Computed values

Within r²SCAN+rVV10, Pd3Pt3Ge8 (P2/m) is found to have a near-Fermi-level density of states (DOS, window half-width ≈ 0.4 eV) of 0.336 states/eV per atom.
Within HSE06, orthorhombic Nb₂WVS₈ (Cmmm, #65) is found to have a near-Fermi-level density of states (DOS, window half-width ≈ 0.4 eV) of 0.368 states/eV per atom, a spin polarization P close to the Fermi level of -12.10 % and a largest on-site spin moment of 1.818 Bohr magnetons.
Within PBEsol, cubic MgIn₅O₈ (F4̄3m, #216) is found to have a near-Fermi-level density of states (DOS, window half-width ≈ 0.4 eV) of 0.078 states/eV per atom.
Within MS2, cubic Cs₂KVBr₆ (Fm3̄m, #225) (no spin) (remark: doubtful: the average over energy may be far from the value at the Fermi level itself, and can even change the other way) is found to have a near-Fermi-level density of states (DOS, window half-width ≈ 0.4 eV) of 0.831 states/eV per atom.
Within r2SCAN, Ta3WAs4 (Cc) is found to have a near-Fermi-level density of states (DOS, window half-width ≈ 0.4 eV) of 0.379 states/eV per atom.
Within HSE06, RhCoRu2Ni2 (Cm) (remark: doubtful: the run may have ended in a false, metastable or unconverged electronic or spin state) is found to have a near-Fermi-level density of states (DOS, window half-width ≈ 0.4 eV) of 0.521 states/eV per atom, a spin polarization P close to the Fermi level of -2.48 % and a largest on-site spin moment of 2.326 Bohr magnetons.
Ba6NiAu (P-31c) (+0.75% shear strain between [1-100] and [0001]) was studied in r2SCAN, where its near-Fermi-level density of states (DOS, window half-width ≈ 0.4 eV) equals 0.911 states/eV per atom, its strain energy per atom equals 0.059 meV per atom and its shear stress component equals 0.049 GPa.
Within HSE03, monoclinic ordered Rh₃Al₂.₅Ga₁.₅ (Pm, #6) is found to have a near-Fermi-level density of states (DOS, window half-width ≈ 0.4 eV) of 0.374 states/eV per atom.
Sr3Ru2O7 (I4/mmm) (-2.4% biaxial strain in the (001) plane) was studied in TPSS, where its near-Fermi-level density of states (DOS, window half-width ≈ 0.4 eV) equals 0.430 states/eV per atom, its spin polarization P close to the Fermi level equals -9.73 % and its largest on-site spin moment equals 1.131 Bohr magnetons.
trigonal W₃ReMn₈ (P3m1, #156) was studied in PBEsol, where its near-Fermi-level density of states (DOS, window half-width ≈ 0.4 eV) equals 1.147 states/eV per atom.
Within PBEsol, orthorhombic VAg₂ (Cmcm, #63) is found to have a near-Fermi-level density of states (DOS, window half-width ≈ 0.4 eV) of 0.945 states/eV per atom and a largest on-site spin moment of 1.973 Bohr magnetons.
Nb2SeS (Cm) (-1% biaxial strain in the (001) plane) was studied in AM05, where its near-Fermi-level density of states (DOS, window half-width ≈ 0.4 eV) equals 0.634 states/eV per atom.